First-principles data

B19 nitinol | HSE06 | near-Fermi-level density of states (DOS, window half-width ≈ 0.4 eV) 0.505 states/eV per atom
tetragonal As1 Mn3 Ni1 [P-4m2, no. 115], at the lattice parameters of Mn3PtAs | PBEsol | near-Fermi-level density of states (DOS, window half-width ≈ 0.4 eV) 0.829 states/eV per atom | maximum zone-centre phonon frequency ω_max of the modelled cell 269.9 cm⁻¹ | largest local spin magnetic moment μ_spin 3.148 Bohr magnetons
GeSn3 [Cmme] | r²SCAN+rVV10 | near-Fermi-level density of states (DOS, window half-width ≈ 0.4 eV) 0.131 states/eV per atom
monoclinic Cl1 Cs1 K1 O2 [Cm, no. 8] | r2SCAN (remark: doubtful: the average over energy may be far from the value at the Fermi level itself, and can even change the other way) | near-Fermi-level density of states (DOS, window half-width ≈ 0.4 eV) 1.051 states/eV per atom